## hexagonal wurtzite Al0.67Sc0.33N having Mg on 6.25% of its cation sites and compensating vacancies on 2.08% of its N sites, 0 GPa, Al29Sc16Mg3N47 quasirandom supercell, single configuration
DFT (LDA) results
static dielectric constant perpendicular to c at fixed strain: 10.02
clamped static relative permittivity along the c axis: 14.45

## the first transition state in the aqueous cleavage of the Si-Si bond of SiH(OH)2-SiH3 (a cluster model of silicon) by water, 3 further explicit waters, in pure water, direct path with no adduct; at this point: Si-O forms, Si-Si breaks and H transfer
ωB97M-V/SMD//B3LYP-D4 results
Si–Si(leaving group) Wiberg bond index: 0.31
IAO charge on the central Si atom: 1.57 e
IAO charge q(Si) of the leaving atom: -0.23 e
Wiberg bond order of the Si–O bond being formed: 0.64

## the gas-phase reaction YBr → Y + Br
a collision-limit estimate on PBE0-D3(BJ) results
remark: not checked against measurements
log10 of the upper limit to the high-pressure-limit rate constant (s⁻¹) at 200 °C: -33.1
log10 of the upper limit to the high-pressure-limit rate constant (s⁻¹) at 300 °C: -24.7
log10 of the upper limit to the high-pressure-limit rate constant (s⁻¹) at 400 °C: -18.8

## zinc blende Al0.67Sc0.33N co-doped with 2.08% Mg and 2.08% Ti on the cation sites, 0 GPa, Al30Sc16TiMgN48 quasirandom supercell, single configuration
DFT (LDA) results
remark: not checked against measurements
unit-cell parameter a: 4.506 angstrom

## Al (space group Fm-3m), jump of one solute Sb atom into a neighboring Al vacancy, 2.83 Å jump with fractional vector 0, 0.5, 0.5
DFT-r2SCAN results
remark: not checked against measurements
saddle-point energy relative to the initial state: 0.37 eV

## Hf replacing one Ni atom at a depth of 4.4 Å in Ni-terminated δ-Ni2Si(100), crystal axes b, a, c in order of increasing length
rev-vdW-DF2 results
Hf z-coordinate relative to the top atoms of the clean slab (positive towards vacuum): -4.14 angstrom
deviation of the hafnium atom from the regular lattice position: 0.26 angstrom
Hf–Ni NN distance: 2.58 angstrom
Hf–Si NN distance: 2.63 angstrom
net charge on hafnium (Bader partitioning): 1.41 e
Δr_max (host atoms): 0.51 angstrom

## the C54 TiSi2(001) / 4 atomic planes of bcc Ta(110) / bcc Mo(110) junction, listed from the bottom up, matched at 6:15:16 surface cells, strained by up to 4%, each crystal's close-packed rows turned from the last one's by 1° then 0°, with a the shortest axis and c the longest
DFT-r2SCAN results
remark: an idealized interface
net Bader charge per unit area of the lower TiSi2: -2.4 e/nm²
net charge per unit area of the Ta from Bader analysis: 4.6 e/nm²
top Mo net Bader charge per unit interface area: -2.1 e/nm²

## Pca2_1-phase Hf0.5Zr0.5O2(001) slab between two NbN(001) contacts held at the same potential, 8-cation-layer ordered-alloy film, NaCl-type NbN coherently strained to it, single domain, atomically abrupt interfaces, cubic fluorite as the polarization reference
LDA on r²SCAN+rVV10 geometries results
remark: not checked against measurements; the electrode is strained by up to 6.6%; the film became distorted at an interface
out-of-plane electric field E_film (negative if opposed to the polarization P): -4.0 MV/cm

## zinc-blende SiGe (space group F-43m), H–B complex (H_i–B_Ge), ordered phase of the alloy, minimum-energy defect configuration at each q
DFT-HSE06 results
remark: not checked against measurements
defect relaxation volume for q = 0: -10.1 Å3
strain derivative of the formation energy in charge state 0 under tensile biaxial strain in the (001) plane: 70 meV/%
strain derivative of the defect formation energy for uniaxial stress along [110] (tensile strain positive), charge state 0, minimum over defect orientations: 12 meV/%
dE_f/dε for uniaxial stress ∥ [110] (ε > 0 in tension, q = 0, max. over orientations): 55 meV/%

## reduced-density amorphous InGaZnO4 (ρ = 4.75 g cm⁻³), O atom (bonded to 2 In and 2 Zn; 2.98 Å from the defect) at interstitial H (charge +1; as a hydroxyl; nearest metals In at 2.6 Å, In at 2.6 Å, Zn at 2.8 Å, In at 2.8 Å and Zn at 3.0 Å)
DFT-r2SCAN results
remark: such values missed their lab check; a learned potential made the glass
¹⁷O quadrupolar coupling constant C_Q: -1.73 MHz
ηQ: 0.46

## a-InGaZnO (In:Ga:Zn = 1:3:6), O atom (bonded to 1 In, 1 Ga and 2 Zn; 3.22 Å from the defect) at an O vacancy holding two H (charge +2; as one H on metal and a hydroxyl; the missing O was bonded to 1 Ga and 3 Zn; nearest metals Ga at 1.8 Å, Zn at 2.1 Å, Zn at 2.3 Å, Zn at 2.8 Å and Zn at 3.3 Å)
LAK on r²SCAN geometries results
remark: such values missed their lab check; a learned potential made the glass; the structure isn't a minimum in HSE06
¹⁷O quadrupolar coupling constant C_Q: -2.73 MHz

## alpha-quartz SiO2 (space group P3221), B on Si's site next to Mg on Si's site, charge -2, spin 1/2, about C1 symmetry, nucleus: Si with 4 O at 1.59 to 1.64 Å, 3.73 Å from the atom with the most spin
r²SCAN on HSE06 geometries results
remark: the isotropic part lacks core polarization
isotropic hyperfine interaction with the ²⁹Si nucleus: 0.56 MHz
anisotropic HF interaction constant b for ²⁹Si (defined by A∥ = a + 2b): -0.29 MHz

## electron-induced ion-pair dissociation of gaseous Rh(CO)(PF3) into CO⁺ and Rh(PF3)⁻
CCSD(T)//ωB97X-D3(BJ) results
remark: not checked against measurements; some of this molecule's thresholds have a large triples correction
0 K thermochemical threshold energy: 13.92 eV

## Ta(NMe2)5 adsorbed on fluorinated monoclinic ZrO2(-111), with 18.0 F per nm², intact molecule, surface coverage 0.75 nm^-2
rev-vdW-DF2//r²SCAN+rVV10 results
remark: not checked against measurements; the surface is metastable, as it has a lower form; a bond of the surface opens
adsorption energy E_ads (negative = exothermic): -1.58 eV

## Ti-doped Σ5 (001) twist grain boundary in fcc Cu, one impurity atom per 0.64 nm²
RPBE results
remark: only its sign in r2SCAN was checked against measurements
Δ(2γ_int) per solute atom in the Rice-Wang model, solute in the as-cleaved position (negative = embrittling): 0.75 eV

## diamond cubic Si (space group Fd-3m), Cu on Si's site, net spin 0 μB at charge -1 and 1 μB at charge -2
DFT-r2SCAN results
remark: the spin is unsure
mass-weighted displacement ΔQ between charge states -1 and -2: 1.23 amu^½ Å
maximum atomic displacement between charge states -1 and -2: 0.07 angstrom